Calculated properties

Crystal  Case  Method  Remark  Result
Sr-doped polar orthorhombic ZrO2 (Pca2₁) with Sr on 3.12% of cation sites and charge-compensating vacancies on 1.56% of O sites  (001) film, εxx = εyy = 0%, single SQS cell (Zr31SrO63), lowest unconstrained switching pathway found, 32 f.u. switched  r2SCAN  not checked against measurements  ferroelectric switching barrier 32.1 meV per formula unit
Hf0.5Zr0.5O2 in the polar orthorhombic Pca2_1 phase  (001)-oriented film at +1% epitaxial strain, biaxial, one Hf16Zr16O64 special quasirandom structure, uniform switching through the t-phase  r2SCAN  not checked against measurements  ferroelectric switching barrier 60.7 meV per formula unit; Ps = ΔP/2 along the c axis 48.0 μC/cm²